First-principles data

| Compound | Symmetry | Method | Remark | Result |
|---|---|---|---|---|
| Cs2 H4 K1 Rb1 | Cmmm, #65 | AM05 | - | energy of mixing from Rb3KH4 and Cs3KH4 in the Cmmm structure 10.56 meV/atom |
| CaMn2Sb2 | P21/m | optB86b-vdW | doubtful: it includes the strain energy of another functional's geometry | formation energy -0.25 eV/atom |
| Cr2 Fe1 Pd2 | Cmcm, #63 | MACE-MPA-0 (machine-learned potential) | doubtful: it relaxed to a cell whose proportions differ from the given one's by over 8% | formation energy 0.08 eV/atom |
| Ag5 Sc1 | P4/mmm, #123 | PBEsol | - | formation energy -0.11 eV/atom |
| Ag1 Au2 K1 Se2 | C2/m, #12 | HSE06 | - | calculated smallest direct gap 2.490 eV |
| Br1 I1 Li2 | I-42d, #122 | LDA | - | hole mass (harmonic mean over directions) 1.318 m_e |
| CaAl2S4 | I422 | WC | - | volume 21.2 Å³/atom |
| Ga2 H2 S1 Te1 | P1, #1 | r2SCAN+D3(BJ) | - | hole mass (harmonic mean over directions) 2.235 m_e; highest zone-centre vibration of the computed cell 4349 cm⁻¹ |
| B1 Mo2 Si1 | P63/mmc, #194 | HSE06 | doubtful: it includes the strain energy of another functional's geometry | formation energy -0.35 eV/atom |
| Al2 B1 Ga1 Sb4 | Amm2, #38 | PET-OMAD-S (machine-learned potential) | - | bulk modulus 57 GPa |
| Al3 N4 Y1 | I-42m, #121 | PBEsol | - | static dielectric constant 10.9 |
| Cd2 In3 Mg1 Sc6 | C2/m, #12 | r2SCAN | - | volume 22.2 Å³/atom |